{"formula": "Ta₂Pd₉Ga", "sg": "P4/mmm, #123", "case": "neutral Pd vacancy (V_Pd) (site 4 of 4), 24-atom supercell, referenced to the pure elements", "xc": "DFT (PBEsol)", "E_form [eV]": 2.0}
{"formula": "Cs₂LiYI₆", "sg": "Fm3̄m, #225", "case": "neutral Li vacancy (V_Li), 40-atom supercell, referenced to the pure elements", "xc": "DFT (r2SCAN)", "E_form [eV]": 3.3}
{"formula": "InGa₄AlP₆", "sg": "Pmm2, #25", "case": "neutral Ga vacancy (V_Ga) (site 2 of 4), 24-atom supercell, referenced to the pure elements", "xc": "r2SCAN+rVV10", "E_form [eV]": 4.9}
{"formula": "TaMo₃Se₇Te", "sg": "Cm, #8", "case": "neutral Mo vacancy (V_Mo) (next to 6 Se), 24-atom supercell, referenced to the pure elements", "xc": "DFT (r2SCAN)", "remark": "doubtful: it includes the strain energy of another functional's geometry", "E_form [eV]": 4.1}
{"formula": "Ca₂Pt₃Zn", "sg": "R3̄m, #166", "case": "neutral Pt vacancy (V_Pt), 24-atom supercell, referenced to the pure elements", "xc": "MACE-MPA-0 (machine-learned potential)", "E_form [eV]": 2.3}
{"formula": "HfZr2Ti2N5", "sg": "Immm", "case": "neutral Ti-on-Zr antisite, 50-atom cell, from the pure elements", "xc": "hybrid DFT (HSE06)", "remark": "doubtful: it includes the strain energy of another functional's geometry", "E_form [eV]": 0.2}
{"formula": "Ta₂W₃S₉Se", "sg": "R3m, #160", "case": "neutral W vacancy (V_W) (site 3 of 3), 45-atom supercell, referenced to the pure elements", "xc": "rVV10", "E_form [eV]": 4.7}
{"formula": "Ta₃NbP₄", "sg": "Pmm2, #25", "case": "neutral P vacancy (V_P) (site 3 of 4), 32-atom supercell, referenced to the pure elements", "xc": "MACE-MPA-0 (machine-learned potential)", "E_form [eV]": 3.4}
{"formula": "Sc₃Al₃N₂O₆", "sg": "C2/m, #12", "case": "neutral N vacancy (V_N), 28-atom supercell, referenced to the pure elements", "xc": "hybrid DFT (HSE06)", "E_form [eV]": 4.6}
{"formula": "Pd₆CuZn₂", "sg": "Fmmm, #69", "case": "neutral interstitial H atom (Hᵢ), 27-atom supercell, referenced to the pure elements", "xc": "DFT (r2SCAN)", "E_form [eV]": -0.1}
{"formula": "GaAl6P3As4", "sg": "Imm2", "case": "neutral Al vacancy (site 1 of 6), 28-atom cell, from the pure elements", "xc": "DFT-LDA", "remark": "doubtful: it includes the strain energy of another functional's geometry", "E_form [eV]": 4.2}
{"formula": "Hf₂Zr₂TaS₁₀", "sg": "P3̄m1, #164", "case": "neutral S vacancy (V_S) (site 5 of 5), 45-atom supercell, referenced to the pure elements", "xc": "r2SCAN+D3(BJ)", "E_form [eV]": 4.5}
{"formula": "Y₃PtPd₂Sn₃", "sg": "P31m, #157", "case": "neutral Pt on the Pd site (Pt_Pd), 27-atom supercell, referenced to the pure elements", "xc": "DFT (PBEsol)", "E_form [eV]": -0.5}
{"formula": "SrNiCuSi", "sg": "P-6m2", "case": "neutral O interstitial, 32-atom cell, from the pure elements", "xc": "hybrid DFT (HSE06)", "remark": "doubtful: it includes the strain energy of another functional's geometry", "E_form [eV]": -3.9}
{"formula": "TiTa2NbMo4", "sg": "R-3m", "case": "neutral Ti-on-Ta antisite, 32-atom cell, from the pure elements", "xc": "PET-OMAD-S (machine-learned potential)", "E_form [eV]": 0.3}
{"formula": "Zr₂Zn₃", "sg": "P4/mbm, #127", "case": "neutral Zr vacancy (V_Zr), Zr-rich limit, 30-atom supercell", "xc": "hybrid DFT (HSE06)", "remark": "doubtful: it includes the strain energy of another functional's geometry", "E_form [eV]": 3.6}
{"formula": "IrNiCu₂Al₄", "sg": "Cmm2, #35", "case": "neutral Ir vacancy (V_Ir), 32-atom supercell, referenced to the pure elements", "xc": "SevenNet-0 (machine-learned potential)", "E_form [eV]": 2.3}
{"formula": "Ga₃AlAs₄", "sg": "P2₁, #4", "case": "neutral Ga self-interstitial (Gaᵢ), 64-atom supercell, referenced to the pure elements", "xc": "hybrid DFT (HSE06)", "remark": "doubtful: it includes the strain energy of another functional's geometry", "E_form [eV]": 2.6}
{"formula": "CaMg2Al2N4", "sg": "Cm", "case": "neutral Mg vacancy (3-fold site), 27-atom cell, from the pure elements", "xc": "TPSS", "remark": "doubtful: it includes the strain energy of another functional's geometry", "E_form [eV]": 5.0}
{"formula": "U2W", "sg": "I4/mmm", "case": "neutral U-on-W antisite, 27-atom cell, W-rich", "xc": "SOGGA", "remark": "doubtful: it includes the strain energy of another functional's geometry", "E_form [eV]": -0.4}
{"formula": "Zr4PN2", "sg": "Cmcm", "case": "neutral B interstitial, 28-atom cell, from the pure elements", "xc": "PET-OMat-S (machine-learned potential)", "E_form [eV]": 1.0}
{"formula": "Mn₃Sn₂S₂", "sg": "R3̄m, #166", "case": "neutral Mn vacancy (V_Mn), 28-atom supercell, referenced to the pure elements", "xc": "DFT (PBEsol)", "E_form [eV]": 1.3}
{"formula": "Al₆As₅Sb", "sg": "C222, #21", "case": "neutral Sb on the Al site (Sb_Al) (next to 4 As), 24-atom supercell, referenced to the pure elements", "xc": "LAK", "remark": "doubtful: it includes the strain energy of another functional's geometry", "E_form [eV]": 3.2}
{"formula": "BaCaMgZn", "sg": "F4̄3m, #216", "case": "neutral Mg on the Ca site (Mg_Ca), 32-atom supercell, referenced to the pure elements", "xc": "DFT (PBEsol)", "E_form [eV]": 0.4}
{"formula": "LaTaN2O", "sg": "Pmc21", "case": "neutral N vacancy (5-fold site), 40-atom cell, from the pure elements", "xc": "optB86b-vdW", "remark": "doubtful: it includes the strain energy of another functional's geometry", "E_form [eV]": 3.6}
{"formula": "Y8CoIn3", "sg": "P63mc", "case": "neutral O interstitial, 24-atom cell, from the pure elements", "xc": "r2SCAN+rVV10", "remark": "doubtful: it includes the strain energy of another functional's geometry", "E_form [eV]": -4.5}
{"formula": "VMo2TaS8", "sg": "P3m1", "case": "neutral Ta-on-Mo antisite (site 2 of 2), 36-atom cell, from the pure elements", "xc": "rVV10", "E_form [eV]": -0.5}
{"formula": "CaB₂NbO₆", "sg": "R3̄, #148", "case": "neutral Ca vacancy (V_Ca), 40-atom supercell, referenced to the pure elements", "xc": "SevenNet-l3i5 (machine-learned potential)", "E_form [eV]": 3.6}
{"formula": "K₅F₄Cl", "sg": "R3̄m, #166", "case": "neutral K vacancy (V_K) (site 2 of 3), 40-atom supercell, referenced to the pure elements", "xc": "SevenNet-0 (machine-learned potential)", "E_form [eV]": 4.2}
{"formula": "V₃WAl₂C₂", "sg": "P3m1, #156", "case": "neutral W vacancy (Vac_W), 32-atom supercell, referenced to the pure elements", "xc": "N12", "remark": "doubtful: it includes the strain energy of another functional's geometry", "E_form [eV]": 2.7}
{"formula": "Li₂US₃", "sg": "C2/m, #12", "case": "neutral Li vacancy (V_Li) (site 2 of 3), 36-atom supercell, referenced to the pure elements", "xc": "SevenNet-0 (machine-learned potential)", "E_form [eV]": 1.7}
{"formula": "SrCa2Pt8Pd", "sg": "C2/m", "case": "neutral Pd-on-Pt antisite (7-fold site), 36-atom cell, from the pure elements", "xc": "optB88-vdW", "remark": "doubtful: it includes the strain energy of another functional's geometry", "E_form [eV]": 0.3}